formula  space group  case  theory  remark  result
PtSe6V2  C2/m  nanosheet, 1-layer slab  DFT-PBEsol  -  average DOS within approximately ±0.2 eV of the Fermi level 0.387 states/eV per atom; spin polarization P close to the Fermi level 12.95 %; maximum spin magnetic moment on a single atom 0.989 μB
CaIr2SiGe  P4/nmm  (100) surface, 4.1 Å film  DFT-PBEsol  -  average DOS within approximately ±0.2 eV of the Fermi level 0.514 states/eV per atom
InNbS2  -  thin (11-20)-oriented layer, approximately 8 Å thick  vdW-DF3-opt1  -  average DOS within approximately ±0.2 eV of the Fermi level 0.474 states/eV per atom
SmB2C2  P4/mbm  -  HISS  -  average DOS within approximately ±0.2 eV of the Fermi level 0.389 states/eV per atom; spin polarization P close to the Fermi level 83.47 %; maximum spin magnetic moment on a single atom 5.423 μB
Ta4Ga2C  Pbam  (100) surface, 10.8 Å film  hybrid DFT (HSE06)  -  average DOS within approximately ±0.2 eV of the Fermi level 0.523 states/eV per atom
NbPdZn2  -  thin (110)-oriented layer, ~8 Å thick, indexed on the ordered crystal's axes, outermost Nb replaced by Ta  DFT-PBEsol  -  average DOS within approximately ±0.2 eV of the Fermi level 0.704 states/eV per atom
Ba2AuSi  R3m  (11-20) surface, 4.4 Å film  r²SCAN+SOC  doubtful  average DOS within approximately ±0.2 eV of the Fermi level 0.665 states/eV per atom
ordered Ba0.5Sr0.5F  R-3m  -  r²SCAN+SOC  -  average DOS within approximately ±0.2 eV of the Fermi level 0.259 states/eV per atom; mean Fermi speed 2.885 10⁵ m/s